amorphous HfO2 surface with an OH density of 6.7 nm⁻², reaction O-H* + Hf(NMe2)4 → O-Hf(NMe2)3* + HNMe2 (Hf(NMe2)4 = tetrakis(dimethylamido)hafnium) at a full inhibitor layer of butyl(dimethylamino)dimethylsilane (bound by SiMe2(nBu)(NMe2) + H* → SiC6H15* + C2H7N; 2.5 per nm²), less one molecule per cell,, simulation cell cross-section 1.19 nm² by r2SCAN+rVV10 (remark: one patch of a glass that a learned potential made) => reacting H-N distance at the transition state 1.50 Å, reacting Hf-O distance at the transition state 2.27 Å, reacting O-H distance at the transition state 1.09 Å, reacting Hf-N distance at the transition state 2.23 Å
bare TiN(100) slab, reaction Ru(EtCp)2 → C14H17Ru* + H* (by C-H scission, on the surface's metal atoms; Ru(EtCp)2 = bis(ethylcyclopentadienyl)ruthenium) at a full inhibitor layer of diethyl disulfide (bound by Et2S2 → 2 C2H5S*; 2.8 per nm²), less one molecule per cell,, in-plane cell area 1.78 nm², pressure of the gas 10 Pa by transition-state theory on rev-vdW-DF2//r2SCAN+rVV10 (remark: not checked against measurements; assumes that the H is carried off; other bonds change too; with estimated vibrations) => log10 of the net rate per site in s⁻¹, ignoring competing reactions (150 °C) -17.4, log10 of the net rate per site in s⁻¹, ignoring competing reactions (250 °C) -14.4, log10 of the net rate per site in s⁻¹, ignoring competing reactions (350 °C) -12.2